compound; space group; theory; result
In3GeO6; Cmc2_1; r2SCAN; bulk modulus 143 GPa
Au2Cs3O4; C2; r2SCAN shifted to the HSE06 gap; "refractive index at 589 nm (along b) 1.85; refractive index at 589 nm (nearly perpendicular to the bc plane) 2.03; refractive index at 589 nm (at 3° from c) 2.19"
PtGe; C2/m; r2SCAN; "reflectance (450 nm) 54 %; reflectance (550 nm) 55 %; reflectance (633 nm) 58 %; reflectance (650 nm) 59 %"
SnAu2Ag9; P4/mmm; r2SCAN; "absorption of a small sphere in water (400 to 700 nm) 31 μm²/μm³; absorption of a small sphere in water (700 to 1350 nm) 1.8 μm²/μm³"
FeNb3Zr2; R-3m; r2SCAN; "nearest neighbours (Nb–Fe) 2.67 Å; nearest neighbours (Zr–Nb) 3.11 Å"
C20H13ClS; P-1; HSE06; "calculated least direct gap 2.36 eV; calculated band gap with spin-orbit coupling 2.34 eV"
GaZn12Ag3; P4/mmm; r2SCAN; "interband ε2 (0.5 eV) 94; interband ε2 (0.75 eV) 109; interband ε2 (1 eV) 68; interband ε2 (1.25 eV) 38; interband ε2 (1.5 eV) 22; interband ε2 (2 eV) 11"
ScZnCsF6; Imma; r2SCAN shifted to the HSE06 gap; "onset of direct absorption at 1 per μm 7.48 eV; calculated onset above band gap 0.26 eV; onset of direct absorption at 10 per μm 8.43 eV; direct absorption at 589 nm 0.00 per μm; efficiency of an ideal solar cell 0.5 μm thick by direct absorption 0.0 %"
PtPdZr4; Cmmm; r2SCAN; "elastic constant (C11) 212 GPa; elastic constant (C12) 112 GPa; elastic constant (C13) 112 GPa; elastic constant (C22) 162 GPa; elastic constant (C23) 111 GPa; elastic constant (C33) 212 GPa"
RuMo2Se4; P1; r2SCAN; "energy above hull 48 meV/atom; cohesive energy 4.58 eV/atom; density 6.65 g/cm³"
Ga2PdNiLa; P4/nmm; r2SCAN; "reflectance (450 nm) 49 %; reflectance (550 nm) 57 %; reflectance (633 nm) 61 %; reflectance (650 nm) 62 %"
Ru5MnV4; P4/mmm; r2SCAN; "electrons per atom (filled shells, V 3d) 3.8; band centre from the Fermi level (filled shells, V 3d) -2.87 eV; electrons per atom (filled shells, Mn 3d) 5.5; band centre from the Fermi level (filled shells, Mn 3d) -2.93 eV; electrons per atom (filled shells, Ru 4d) 7.3; band centre from the Fermi level (filled shells, Ru 4d) -3.44 eV"
SbBO4; I4_1/amd; r2SCAN; "nearest neighbours (B–O) 1.48 Å; nearest neighbours (Sb–O) 2.06 Å"
Rh5Cu; P4/mmm; r2SCAN; volume 13 Å³/atom
Ti6CCl12; P1; r2SCAN+U; "field gradient Vzz (C) 0.59 ×10²¹ V/m²; field gradient's asymmetry (C) 0.50"
HoLaTl2S4; P2/m; r2SCAN+rVV10; "hole mass (normal to the ab plane) 0.24 m_e; hole mass (along b) 0.62 m_e; hole mass (along a) 0.62 m_e"